compound	system	theory	remark	result
Ir(111) slab with a p(2×2) array of O adatoms in threefold fcc positions (¼ monolayer)	I atom (in I3Ti; bonded to Ti, and to Ir of the surface; one of 2 alike) of reacted TiI4 (split into I3Ti (on Ir and O) and I (on Ir)), coverage 0.98 × 10¹⁴ cm⁻²	PBEsol ΔSCF on r²SCAN+rVV10 geometries	not checked against measurements; other products may be lower	core-level I 3d5/2 binding-energy shift (relative to I bonded to Ti in gaseous titanium tetraiodide, after adding the adsorbate-free surface's work function) -1.40 eV
clean β-Si3N4(0001) surface	I atom (bonded to Si, and to Si of the surface; one of 2 alike) of intact adsorbed SiH2I2, coverage 0.67 × 10¹⁴ cm⁻²	r²SCAN ΔSCF on r²SCAN+rVV10 geometries	not checked against measurements; the surface is metastable, as it has a lower form; at best metastable, as a reacted form is lower	core-level I 3d5/2 binding-energy shift (relative to I bonded to Si in gaseous SiH2I2) 0.39 eV; initial-state part of the I 3d5/2 shift (relative to I bonded to Si in gaseous SiH2I2) 1.93 eV; final-state (screening) part of the I 3d5/2 shift (relative to I bonded to Si in gaseous SiH2I2) -1.54 eV
bare NiSi(010), in the setting Pnma, whose b is the shortest axis	I atom (in I2Ti; bonded to Ti, and to Ni of the surface; one of 2 alike) of reacted TiI4 (split into I2Ti (on Ni and Si), I (on Si) and I (on Ni)), coverage 0.89 per nm²	r²SCAN ΔSCF on r²SCAN+rVV10 geometries	not checked against measurements; the thin slab distorts; the surface is metastable, as it has a lower form; other products may be lower	core-level I 3d5/2 binding-energy shift (relative to I bonded to Ti in gaseous titanium tetraiodide, after adding the adsorbate-free surface's work function) -2.28 eV; initial-state part of the I 3d5/2 shift (relative to I bonded to Ti in gaseous titanium tetraiodide, after adding the adsorbate-free surface's work function) -0.18 eV; final-state (screening) part of the I 3d5/2 shift (relative to I bonded to Ti in gaseous titanium tetraiodide, after adding the adsorbate-free surface's work function) -2.10 eV
bare m-ZrO2(-111) surface	I atom (bonded to Hf, and to Zr of the surface; I-Hf 2.93 Å, I-surface Zr 3.20 Å) of intact adsorbed HfI4, coverage 0.75 × 10¹⁴ cm⁻²	HSE06 ΔSCF on r²SCAN+rVV10 geometries	not checked against measurements	core-level I 3d5/2 binding-energy shift (relative to I bonded to Hf in gaseous HfI4) -2.29 eV
p(2×2) asymmetric-dimer reconstruction of clean Ge(100)	I atom (bonded to Ge of the surface) of reacted HI (split into I (on Ge) and H (on Ge)), coverage 0.78 × 10¹⁴ cm⁻²	r²SCAN ΔSCF on r²SCAN+rVV10 geometries	not checked against measurements; other products may be lower	core-level I 3d5/2 binding-energy shift (relative to I bonded to H in gaseous HI) -3.59 eV; initial-state part of the I 3d5/2 shift (relative to I bonded to H in gaseous HI) -0.61 eV; final-state (screening) part of the I 3d5/2 shift (relative to I bonded to H in gaseous HI) -2.98 eV
OH-terminated m-HfO2(-111) (terminal OH: 2.3 nm⁻², bridging OH: 2.3 nm⁻²)	I atom (in I3Si; bonded to Si, and to Hf of the surface) of reacted SiI4 (split into I3Si (on Hf and O) and I (on Hf)), coverage 0.76 × 10¹⁴ cm⁻²	r²SCAN ΔSCF on r²SCAN+rVV10 geometries	not checked against measurements; other products may be lower	core-level I 3d5/2 binding-energy shift (relative to I bonded to Si in gaseous SiI4) -0.85 eV; initial-state part of the I 3d5/2 shift (relative to I bonded to Si in gaseous SiI4) 0.19 eV; final-state (screening) part of the I 3d5/2 shift (relative to I bonded to Si in gaseous SiI4) -1.04 eV
clean cubic TaN(100) in a distorted geometry	I atom (bonded to 2 Ta of the surface) of reacted HI (split into I (on Ta) and H (on Ta)), coverage 0.65 × 10¹⁴ cm⁻²	RPBE ΔSCF on r²SCAN+rVV10 geometries	not checked against measurements; the thin slab distorts; the surface is metastable, as it has a lower form; the slab is probably too thin, so it may be 0.4 eV off; other products may be lower	core-level I 3d5/2 binding-energy shift (relative to I bonded to H in gaseous HI, after adding the adsorbate-free surface's work function) -4.50 eV